Calculated properties

compound & case & functional & remark & result \\
\hline
(Te_Se–V_Se) pair, both in one Se plane, in free-standing trigonal-prismatic (2H) monolayer WSe2 & - & rev-vdW-DF2 & not checked against measurements & binding energy Eb for neutral defects (energy cost of separating the pair) 0.04 eV \\
baddeleyite-type hafnium dioxide & Cu replacing Hf (Cu_Hf), 1E20 defects/cm3, defect charge -2 e, 1 unpaired e⁻, Cu relaxed away from the ideal site, free-carrier scattering not included & r²SCAN + T-matrix and Boltzmann transport & this method missed its lab check on dopants that give free carriers; leaves out scattering by the defect's spin or reorientation; the host's anharmonic force constants fit less well than usual & mode-averaged phonon scattering rate at 1.5 THz due solely to defect-induced mass disorder 0.45 ns⁻¹; mode-averaged phonon scattering rate at 2 THz due solely to defect-induced mass disorder 1.4 ns⁻¹; mode-averaged phonon scattering rate at 3 THz due solely to defect-induced mass disorder 9.1 ns⁻¹; mode-averaged phonon scattering rate at 4 THz due solely to defect-induced mass disorder 32 ns⁻¹; mode-averaged phonon scattering rate at 6 THz due solely to defect-induced mass disorder 46 ns⁻¹; mode-averaged phonon scattering rate at 8 THz due solely to defect-induced mass disorder 37 ns⁻¹ \\